Q: What does PET-MAD-S 1.6 (machine-learned potential) give for AlMoC [P31m, #157] (remark: without LO-TO splitting)?
A: The highest optical phonon frequency at Γ is 701 cm^-1.